{"compound": "CuPd", "space_group": "Pm3̄m, #221", "system": "under uniaxial tension along [100], all other stress components relaxed", "method": "DFT-PBEsol", "true axial stress σt under 1% tensile strain [GPa]": 0.51, "true axial stress σt under 2.5% tensile strain [GPa]": 1.04}
{"compound": "reaction AlH(CH₃)₂* → AlH(CH₃)* + CH₃* on Al/Sc-terminated Al₃Sc(111) precovered with 8.6 CH₃ per nm²", "system": "surface cell area 1.16 nm²", "method": "r2SCAN+rVV10//rev-vdW-DF2", "remark": "the same calculation in rev-vdW-DF2 missed its lab check on clean surfaces' barriers; the layer rearranges into a higher form than its reference, and a lower one may exist", "reverse activation energy relative to the separately adsorbed products [eV]": 0.36}
{"compound": "Ti₂AlN", "space_group": "P6₃/mmc, #194", "system": "Clᵢ, in equilibrium with HCl and H₂ at 1 bar each, compound phases excluded", "method": "PBEsol on rescaled r2SCAN geometries", "remark": "not checked against measurements", "log10 of the chlorine solubility (atoms per host atom) at 100 °C": -42.9, "log10 of the chlorine solubility (atoms per host atom) at 400 °C": -26.4, "log10 of the chlorine solubility (atoms per host atom) at 800 °C": -18.6}
{"compound": "the second intermediate in the aqueous cleavage of the Si-Si bond of Si(OH)-Si at a corner of a ten-atom cage cut from silicon and capped with H, as on a (111) face (a cluster model of silicon) by F⁻ with NH4⁺", "system": "3 further explicit waters, etchant at 1 mol/L, its parts already together, associative path; at this point: with the bond broken and a new group on the center", "method": "B3LYP-D4/C-PCM", "length of the Si–Si bond to the leaving group [Å]": 2.945, "d(Si–F) of the new bond [Å]": 1.705, "angle θ between the newly formed bond and the bond to the leaving group (LG) [°]": 177}
{"compound": "amorphous ZrF₄", "system": "reaction Zr(PMe3)* + PMe3(g) → Zr(PMe3)2* at a top Zr atom (originally bonded to 6 F), 1.39 nm² surface cell", "method": "r2SCAN+rVV10", "remark": "not checked against measurements; a state may be metastable; one site of one small amorphous model", "ΔE of ligand uptake [eV]": -0.97}
{"compound": "amorphous 3:1:2 indium-gallium-zinc oxide", "system": "O atom (bonded to 1 In, 1 Ga and 2 Zn; 3.41 Å from the defect) at an O vacancy holding one H (charge -1; as H on metal; the missing O was bonded to 1 In and 2 Zn; nearest metals Zn at 1.8 Å, In at 1.9 Å, Zn at 1.9 Å, In at 3.1 Å and Ga at 3.5 Å)", "method": "DFT-r2SCAN", "remark": "such values missed their lab check; a learned potential made the glass; it may ionize in a larger cell; metals trap two of the electrons, and in HSE06 such forms are almost never as stable as charge +1; the sign means little, as η is near 1", "C_Q(¹⁷O) [MHz]": -2.13, "EFG asymmetry parameter η": 0.91}
{"compound": "amorphous oxide of In and Ga in the atomic ratio 1:2", "system": "Ga atom (bonded to 5 O; 3.63 Å from the defect) at an O vacancy holding one H (charge -1; as H on metal; the missing O was bonded to 3 Ga; nearest metals Ga at 2.0 Å, Ga at 2.0 Å, Ga at 2.6 Å, In at 3.2 Å and Ga at 3.3 Å)", "method": "DFT-r2SCAN", "remark": "not checked against measurements; a learned potential made the glass; metals trap two of the electrons, and in HSE06 such forms are almost never as stable as charge +1; without the cell's charged background, about 0.2 eV higher per unit of positive charge; with the core hole its sign may differ", "Ga 1s XPS binding energy shift (initial-state approximation) referenced to the mean of all Ga sites in the defect-free film [eV]": 0.20, "Ga 1s binding energy shift in the initial-state approximation, relative to the same atom without the defect [eV]": -0.07}
{"compound": "MFM capacitor at V = 0 (film: Pca21 ZrO₂ (111), both electrodes: Ru (0001))", "system": "6 cation planes thick, hcp Ru strained to fit the film, abrupt single-domain model, polarization counted from cubic fluorite, with 1/2 N added for each outermost cation at its top interface, polarized toward the top interface", "method": "r2SCAN+rVV10", "remark": "not checked against measurements", "out-of-plane electric field in the film (negative when opposite to the polarization) [MV/cm]": 2.3}
{"compound": "Si", "system": "Pt_Si–Se_Si complex, charge +1, spin 1/2, about C1 symmetry, nucleus: Si with 4 Si at 2.35 to 2.36 Å, 5.93 Å from the atom with the most spin", "method": "PBEsol on HSE06 geometries", "remark": "sensitive to the k-mesh", "net unpaired spin inside the atomic Voronoi polyhedron [electrons]": 0.022}
{"compound": "the reaction Rh(CH2CHCH2)(CO)2* → Rh(CH2CHCH)(CO)2* + H* on Rh(211) precovered with 7.5 O per nm²", "system": "1.07 nm² cell", "method": "r2SCAN+rVV10//rev-vdW-DF2", "remark": "the same calculation in rev-vdW-DF2 missed its lab check on clean surfaces' barriers; the layer rearranges into a higher form than its reference, and a lower one may exist; the slab's lower magnetic state isn't used; it binds differently on the clean surface", "difference in gas-referenced transition-state energy between the covered and clean surfaces (covered − clean) [eV]": 2.11}
{"compound": "SiCl₄ on Si-terminated Mo₃Si(110) with 14.8 F atoms per nm² preadsorbed", "system": "surface cell area 1.35 nm²", "method": "rev-vdW-DF2", "remark": "the surface itself rearranges; the layer has a lower arrangement that the search missed; may include a further rebuilding of the surface", "net Bader charge of the adsorbate [e]": 0.03, "Δφ on adsorption [eV]": -0.02, "upper end of the adsorbate's harmonic vibrational spectrum [cm-1]": 591}
{"compound": "near-interface O vacancy in HfO₂/GaAs(110)", "system": "a-HfO₂ region, 4.2 Å from interface 1 (top face of GaAs(110) facing HfO₂), 4-fold coordinated to Hf", "method": "TASK", "remark": "one site in one model; shallow levels aren't counted; the defect moves or rebonds away from this site; includes a wider rearrangement of the stack; a lower structure may be missing", "most stable defect charge state with the Fermi energy at the valence-band maximum of GaAs [e]": 2, "stable charge state at the CBM of GaAs [e]": -1}
{"compound": "wurtzite ZnO with Ga on 12.5% of the cation sites and compensating vacancies on 6.25% of the cation sites", "system": "stress-free, one quasi-random Zn39Ga6O48 cell, single domain", "method": "DFT (LDA)", "remark": "not checked against measurements", "stiffness tensor element c11 [GPa]": 188, "stiffness tensor element c12 [GPa]": 113, "stiffness tensor element c13 [GPa]": 96, "stiffness tensor element c33 [GPa]": 188, "stiffness tensor element c44 [GPa]": 37}
{"compound": "a bilayer of HfSSe (Se-Hf-S from the bottom) on HfSe2 midway between AbC AbC and AbC BcA stacking", "system": "sites lettered from the bottom, anions in capitals, strained to a common lattice", "method": "HSE06-D3(BJ) on r2SCAN+rVV10 geometries", "remark": "not checked against measurements", "electrostatic potential offset between vacuum plateaus (top minus bottom) [mV]": 63.6}
{"compound": "ordered Hf₀.₅Zr₀.₅O₂", "space_group": "Pc, #7", "system": "La_Zr–Si_Hf complex, polar orthorhombic phase, Hf and Zr in alternate (001) planes, charge 0, spin 1/2, about C1 symmetry, nucleus: La with 8 O at 2.31 to 2.72 Å, part of the defect, 4.41 Å from the atom with the most spin", "method": "DFT-HSE06", "remark": "a lower, rearranged state exists; the isotropic part lacks core polarization", "¹³⁹La Fermi contact hyperfine coupling [MHz]": -0.51, "anisotropic ¹³⁹La hyperfine coupling constant b (A∥ = a + 2b) [MHz]": 0.23}
{"compound": "reaction Co(CO)3(NO)(g) + O3(g) → Co(s) + 3 CO2(g) + NO(g)", "method": "ωB97M-V with measured sublimation enthalpies", "remark": "this method missed its lab check", "heat of reaction at 298 K (ΔH) [eV]": -10.07}
{"compound": "amorphous oxide of Ga and Zn in the atomic ratio 5:1", "system": "O atom (neighbours Ga at 1.81 Å (which has 4 O), Ga at 1.90 Å (3 O), Zn at 1.96 Å (4 O); 3.1 Å from the defect) at an O vacancy (charge 0; the missing O was bonded to 3 Ga; nearest metals Ga at 1.5 Å, Ga at 1.5 Å, Ga at 2.4 Å, Ga at 2.9 Å and Ga at 3.3 Å)", "method": "LAK on r2SCAN geometries", "remark": "such values missed their lab check; a learned potential made the glass", "C_Q(¹⁷O) [MHz]": 5.09, "EFG asymmetry parameter η": 0.39}
{"compound": "amorphous In-Ga oxide (In:Ga = 1:1)", "system": "O atom (bonded to 3 Ga; 3.03 Å from the defect) at an O vacancy (charge +2; the missing O was bonded to 1 In and 2 Ga; nearest metals Ga at 1.7 Å, Ga at 1.8 Å, In at 2.1 Å, Ga at 2.9 Å and Ga at 3.2 Å)", "method": "DFT-r2SCAN", "remark": "not checked against measurements; a learned potential made the glass; includes a lasting rearrangement of the glass; without the cell's charged background, about 0.2 eV higher per unit of positive charge; with the core hole its sign may differ", "O 1s XPS binding energy shift (initial-state approximation) referenced to the mean of all O sites in the defect-free film [eV]": 0.26, "O 1s binding energy shift in the initial-state approximation, relative to the same atom without the defect [eV]": -0.21}
{"compound": "low quartz (SiO₂)", "system": "Te_O, charge +1, spin 1/2, about C1 symmetry, nucleus: O with 2 Si at 1.63 Å, 3.11 Å from the atom with the most spin", "method": "r2SCAN on HSE06 geometries", "remark": "in a test radical the isotropic part was over 25% off the all-electron value", "Fermi contact hyperfine coupling a_iso of ¹⁷O [MHz]": -32.5, "electron–nuclear dipolar coupling constant T for ¹⁷O (A∥ = A_iso + 2T) [MHz]": -6.03}
{"compound": "atomic Cl on mixed-terminated (Al/Ir) IrAl(110) pre-dosed with 7.8 Cl per nm²", "system": "surface cell area 1.02 nm²", "method": "r2SCAN+rVV10//rev-vdW-DF2", "remark": "the same calculation in rev-vdW-DF2 missed its lab check on clean surfaces; the layer rearranges into a higher form than its reference, and a lower one may exist", "adsorption energy E_ads (negative = bound) [eV]": -2.20, "ΔE_ads relative to the clean surface (positive = weaker adsorption) [eV]": 1.18}
{"compound": "reaction Ni(cyclo[C(CHCH3)CHCHCHCH])(EtCp)* → Ni(EtCp)* + cyclo[C(CHCH3)CHCHCHCH]* on Al-terminated Ni2Al3(10-11)", "method": "RPBE//rev-vdW-DF2", "barrier height from the adsorbed reactant to the transition state [eV]": 0.34}
{"compound": "a-Nb₂O₅", "system": "reaction Nb-O + H2S → Nb-SH + H-O of one molecule with one Nb-O bond, reactant geometry, molecule beside one Nb–O bond (3.39 Å) picked for low saddle-point energy, attacked Nb bound to 5 O, leaving O shared by 2 Nb, angles of 113° and 134° with this bond", "method": "r2SCAN+rVV10", "remark": "a learned potential made the glass; other bonds change too", "Nb–O distance (attacked atom to leaving atom) [Å]": 3.40, "Nb–S distance (attacked atom to the molecule's S) [Å]": 2.89, "d(S_molecule–H_transferred) [Å]": 1.35, "distance between the leaving O and the transferred H [Å]": 3.97}
{"compound": "product-complex minimum on the gas-phase potential energy surface for the protolysis GeCl₂(NH₂)₂ + NH₃ → GeCl(NH₂)₃ + HCl", "system": "total electron spin 0", "method": "r2SCAN-D4//ωB97X-D3(BJ)", "remark": "not checked against measurements", "enthalpy change from the free reactants at 298 K [kJ mol⁻¹]": 17.2}
{"compound": "Al(iPr-amd)(C2H5)2 adsorbed on Al/Cu-terminated θ-CuAl2(101)", "system": "iPr-amd: N,N'-diisopropylacetamidinate", "method": "optB88-vdW//rev-vdW-DF2", "remark": "the same calculation in rev-vdW-DF2 missed its lab check on binding energies", "Gibbs adsorption energy within the harmonic approximation at 200 °C and 10 Pa [eV]": 0.41, "Gibbs adsorption energy within the harmonic approximation at 300 °C and 10 Pa [eV]": 0.75, "Gibbs adsorption energy within the harmonic approximation at 400 °C and 10 Pa [eV]": 1.08}
{"compound": "amorphous oxide of In and Ga in the atomic ratio 2:1", "system": "O atom (bonded to 3 In; 2.76 Å from the defect) at interstitial H (charge -1; as a hydroxyl; nearest metals Ga at 2.5 Å, In at 2.7 Å, In at 2.8 Å, In at 3.0 Å and In at 3.1 Å)", "method": "DFT-r2SCAN", "remark": "such values missed their lab check; a learned potential made the glass; it may ionize in a larger cell; metals trap two of the electrons, and in HSE06 such forms are almost never as stable as charge +1; includes a lasting rearrangement of the glass", "C_Q(¹⁷O) [MHz]": 6.58, "EFG asymmetry parameter η": 0.41}
{"compound": "SiH₃CH₃ on PtSi(011) (axes b < a < c), Si termination, precovered with 6.3 Cl per nm²", "system": "surface cell area 1.58 nm²", "method": "r2SCAN+rVV10//rev-vdW-DF2", "remark": "the same calculation in rev-vdW-DF2 missed its lab check on clean surfaces; the surface itself rearranges", "adsorption energy E_ads (negative = bound) [eV]": -0.23, "ΔE_ads relative to the clean surface (positive = weaker adsorption) [eV]": 0.09}
{"compound": "amorphous 5:1:6 indium-gallium-zinc oxide", "system": "O atom (neighbours In at 2.16 Å (which has 5 O), In at 2.19 Å (6 O), In at 2.25 Å (6 O), In at 2.26 Å (6 O)), non-defective cell, melt-quench realization 6, spectrum broadened by 1 eV, photon energies calibrated using the experimental ZnO peak", "method": "r2SCAN with a full core hole", "remark": "such values missed their lab check; a learned potential made the glass", "photon energy at which the O K-edge absorption cross section first reaches 0.25 Mb [eV]": 531.90, "spectral centroid Ec of the oxygen K-edge absorption in the range 528 to 548 eV [eV]": 537.77, "location of the 1st of 2 maxima in the O K-edge absorption cross-section [eV]": 534.1, "absorption peak position E_peak at the O K edge (peak 2 of 2) [eV]": 536.9}
{"compound": "the aqueous cleavage of the Si-N bond of Si(NHSiH3)F2-NHSiH3 (a cluster model of silicon nitride) by two HF", "system": "3 further explicit waters, etchant at 1 mol/L, its parts already together, associative path", "method": "ωB97M-V/C-PCM//B3LYP-D4", "remark": "this method missed its lab check", "Gibbs free energy of association of the separated reactants into the reactant complex at 25 °C [kJ mol⁻¹]": 40.0, "first transition-state free energy with respect to infinitely separated reactants (silicon–fluorine bond formation and hydrogen transfer, 25 °C) [kJ mol⁻¹]": 57.4, "Gibbs energy change from the separated reactants to the first intermediate (adduct) at 25 °C [kJ mol⁻¹]": 32.4, "Gibbs free energy of the second intermediate (adduct) relative to the separated reactants at 25 °C [kJ mol⁻¹]": 1.1, "G_rel of the 3rd intermediate (adduct, T = 25 °C, zero at isolated reactants) [kJ mol⁻¹]": 22.0, "free energy of the adduct INT4 relative to the isolated reactants at 25 °C [kJ mol⁻¹]": -28.8}
{"compound": "α-Al₂O₃", "space_group": "R3̄c, #167", "system": "Hf_Al–V_O complex, charge -2, spin 1/2, about C1 symmetry, nucleus: Al with 3 O at 1.78 to 1.88 Å, 2.57 Å from the atom with the most spin", "method": "DD-PBE0 on HSE06 geometries", "remark": "the isotropic part lacks core polarization", "a_iso(²⁷Al) [MHz]": 101, "²⁷Al dipolar hyperfine coupling b (A∥ = a_iso + 2b) [MHz]": 5.64}
{"compound": "monoclinic Ga₂O₃", "system": "N_O–V_O complex, 4-fold Ga-coordinated O site (mean distance 2.01 Å) and 3-fold Ga-coordinated O site (mean distance 1.87 Å), total magnetic moment 0 μB for q = +3 and 1 μB for q = +2", "method": "DFT-HSE06", "remark": "a lower electronic state was found; the pair isn't bound at some charges; the host also self-traps holes; from an extrapolated curve; such barriers missed their lab check, and real ones can be far lower", "ΔEb for h⁺ capture (Marcus), initial charge state +2 [eV]": 0.33}
{"compound": "one O atom on free-standing pristine monolayer 1H-WSe2", "method": "rev-vdW-DF2 on r2SCAN+rVV10 geometries", "remark": "barely checked against measurements; a lower site may be missing", "adsorption energy at the most favorable site (isolated-atom reference, positive if exothermic) [eV]": 3.51, "relative energy at the most stable site, ½ O₂ reference [eV]": -0.45}
{"compound": "CdF₂(111) slab", "system": "reaction Cd* + 2 F* + H2(g) → Cd vacancy + CdHF(g) + HF(g) at a top Cd atom (originally bonded to 7 F), 1.50 nm² surface cell", "method": "RPBE//r2SCAN+rVV10", "remark": "r2SCAN+rVV10 missed its lab check on which materials etch", "overall reaction energy per removed atom [eV]": 2.34}